First-principles data

diamond (carbon), Se_C, lowest-energy structure taken separately for each charge by HSE06 (remark: it may have changed its form) => change in defect formation energy at +1% strain under uniaxial stress along [110] for charge state +1, most favorable orientation, Fermi level at the VBM -402 meV